Calculated properties

At the r²SCAN level, Ru at the Ir position in V₆IrNi (space group Pm3̄) (1 in 4) shows a ΔE_sub of 0.93 eV.
According to PBEsol, the (10-11) surface of W6Fe7 (space group R-3m) (4.0 Å film) has a density of electronic states g(E) within roughly 0.2 eV on either side of the Fermi level of 1.232 states/eV per atom, an electron spin polarization in an energy window around E_F of -5.44 % and a highest spin moment of any atom of 2.353 μ_B.
According to r²SCAN, a neutral vacancy on the Pt sublattice (site 3 of 4) in Mg₂Pt₉Sn (space group P4/mmm) (24-atom cell) has an average outward movement of the atoms coordinating the defect site of -0.018 Å and a max. displacement of host atoms of 0.092 Å.
As measured, Sr5Ta4O15 (P-3m1) has a = 5.67, c = 11.42 Å (Ba5Ta4O15 type). According to HSE06, Sr₅Ta₄O₁₅ (space group P3̄m1) has a calculated density of 7.252 g/cc, a mean nearest-neighbour distance of 2.053 Å, a unit-cell parameter a of 5.662 Å, a unit-cell edge length c of 11.56 Å and a mean bond length at the Sr site for 9-fold coordination of 2.762 Å.
At the AM05 level, the (10-10) surface of WNi2 (space group P6/mmm) (7.0 Å film) shows a density of electronic states g(E) within roughly 0.2 eV on either side of the Fermi level of 1.006 states/eV per atom.
According to HISS, Y₂PtIn (space group P4/mmm) has a calculated bandgap energy of 0.00 eV.
At the r2SCAN0 level, Se at the S position (next to 2 Ba and 4 Sr) in BaSr₃S₄ (space group Cmmm) (1 in 16) shows a calculated largest energy gap near the Fermi level of 4.210 eV and a calculated energy separation between the highest filled and lowest empty states of 4.210 eV.
At the r²SCAN level, HfMn₂O₃ (space group P6̄2c) shows a ΔE_f of -2.16 eV/atom.
At the r²SCAN level, the (001) surface of IrBiP (space group P2₁/c) (11.7 Å film) shows a mean nearest-neighbour distance of 2.419 Å, a film thickness (nucleus to nucleus) of 10.48 Å and a closest atom–atom distance of 2.226 Å.
According to HSE03, a (100) film of Y2Ge3N4O3 (about 8 Å thick (on the ordered crystal's own axes), with P for the outermost N) has a conduction band minimum below the vacuum level of 5.10 eV.
At the r2SCAN+rVV10 level, Cu at the Ni position in CaNi₂O₅ (space group Pmmn) (1 in 8) shows a density of electronic states g(E) within roughly 0.4 eV on either side of the Fermi level of 0.261 states/eV per atom, an electron spin polarization in an energy window around E_F of 27.71 %, a total magnetization of the cell of 7.14 μ_B and a highest spin moment of any atom of 0.846 μ_B.
At the PBEsol level, the (110) surface of In₂AlAs₃ (space group C222₁) (5.6 Å film) shows a surface energy γ of 0.71 J/m^2.
According to r2SCAN+D3(BJ)-ATM, the (112̄0) surface of RbLiPdF₆ (space group P312) (10.5 Å film) has a conduction band minimum below the vacuum level of 7.41 eV.
According to rev-vdW-DF2, NbW₂Mo₅ (space group I4/mmm) has a density of electronic states g(E) within roughly 0.4 eV on either side of the Fermi level of 0.508 states/eV per atom.
According to PBEsol, Pb₄SSe₃ (space group Imm2) has a unit-cell parameter a of 6.055 Å, a b lattice parameter of 12.11 Å and a unit-cell edge length c of 6.061 Å.
According to HSE06, the (010) surface of MoCoNi₂Si₅ (space group Imm2) (5.7 Å film) has a density of electronic states g(E) within roughly 0.2 eV on either side of the Fermi level of 0.217 states/eV per atom.